Calculated properties

amorphous InGaZnO4 of low density (4.75 g/cm³), Zn atom (bonded to 4 O at 1.91 to 2.08 Å), defect-free, quenched sample 6 | HSE06 on r2SCAN geometries (remark: such values missed their lab check; a learned potential made the glass) | C_Q(⁶⁷Zn) -19.8 MHz